Simulation summary

Calculations on La3AlS (Pm-3m, #221) with PET-OMat-S (machine-learned potential) yield a bulk modulus of 50 GPa.